First-principles data

crystal & system & theory & remark & result \\
\hline
transfer of one bromine atom from adsorbed Mo(NH2)Br to the Mo/N-terminated β-Mo2N(001) surface to leave adsorbed Mo(NH2) & - & harmonic transition-state theory on RPBE//rev-vdW-DF2 & - & log10 of the reverse rate constant in s⁻¹ at 300 °C, per site at unit coverages 12.5 \\
SiO2 film on the Si(001) substrate in model 3 & mean line of the regular Si atoms inside the amorphous SiO2 in a stack & r²SCAN ΔSCF on HSE06 geometries & one small model of the interface; includes this model's interface dipole & Si 2p binding energy relative to the Si valence band maximum, calibrated to one measured line 103.57 eV \\
SiMe3(NMe2) adsorbed on hydroxylated monoclinic HfO2(-111), with 2.3 terminal OH and 2.3 bridging OH per nm² & coverage 0.76 per nm², intact & r²SCAN+rVV10 & - & slab deformation energy 0.36 eV; energy cost of distorting the adsorbate from its free geometry to its adsorbed geometry 0.42 eV; interaction energy between the deformed adsorbate and the deformed surface -2.03 eV; E_ads,nl (nonlocal dispersion part of the adsorption energy) -0.62 eV \\
a 2-atom Cu cluster on α-cristobalite SiO2(101) with 4.9 NH2 per nm² & unreacted with the surface & HSE06+D3(BJ)//r²SCAN+rVV10 & the same calculation in r2SCAN+rVV10 missed its lab check; may include a change of the surface itself; the surface is metastable, as it has a lower form & energy of the heaped or upright form less the flat-lying form 0.07 eV \\
the gas-phase dissociation GeBr2I2⁺ → GeBrI2⁺ + Br & - & ωB97M-V//ωB97X-D3(BJ) & not checked against measurements & dissociation energy at 0 K 1.27 eV \\
the reaction CHOH* → CH* + OH* on Al/Rh-terminated RhAl(110) & - & harmonic transition-state theory on RPBE//rev-vdW-DF2 & - & 200 °C forward rate constant, log10(k/s⁻¹) 8.4; 300 °C forward rate constant, log10(k/s⁻¹) 9.1; 400 °C forward rate constant, log10(k/s⁻¹) 9.7; log10 of the reverse rate constant in s⁻¹ at 300 °C, per site at unit coverages 7.0 \\
gas-phase dissociative electron attachment e⁻ + Rh(Me-amd)(CO)2 → Rh(CO)2⁻ + Me-amd & Me-amd: N,N'-dimethylacetamidinato & B2GP-PLYP-D3(BJ)//ωB97X-D3(BJ) & not checked against measurements & Eth (thermochemical, 0 K) 1.61 eV \\
isolated Pb atom on defective free-standing ML 1H-NbS2 (one V_S, upper S sublayer) & - & rev-vdW-DF2 & not checked against measurements & ΔE‡ for downward passage through the sheet, relative to the landing site on the upper face 5.18 eV; Eb(bottom→top) through the sheet, referenced to the landing site 5.18 eV \\
reaction Al(iPr-amd)I* → AlI* + iPr-amd* on Al-terminated θ-CuAl2(001) & iPr-amd: N,N'-diisopropylacetamidinate & rev-vdW-DF2 & - & dTS(Al-N), breaking bond 2.61 Å; transition-state imaginary-mode wavenumber with immobile slab atoms, sign dropped 62 cm^-1; Bader charge on the adsorbate in the transition state (net) -1.20 e; E_ZPE(TS) − E_ZPE(IS) 0.03 eV \\
gas-phase dissociative electron attachment e⁻ + BCl2(OSiMe3) → BCl2⁻ + OSiMe3 & - & ωB97M-V//ωB97X-D3(BJ) & not checked against measurements & Eth (thermochemical, 0 K) 5.14 eV \\
Hf(OEt)4 adsorbed on bare TiN(100) & coverage 0.56 per nm², intact & vdW-DF2 & - & d_min(Hf_ads-N_surf) 2.01 Å \\
gas-phase ion-pair formation e⁻ + InH2(SMe) → InH2⁺ + SMe⁻ + e⁻ & - & B2GP-PLYP-D3(BJ)//ωB97X-D3(BJ) & not checked against measurements & Eth (thermochemical, 0 K) 8.04 eV \\